When lithium niobite (LiNbO<sub>2</sub>) is calculated with r2SCAN+rVV10, the formation energy is -2.67 eV/atom. When Ba1 Ga1 La1 O4 in P2<sub>1</sub>2<sub>1</sub>2<sub>1</sub> is calculated with r2SCAN, the formation energy is -2.99 eV/atom.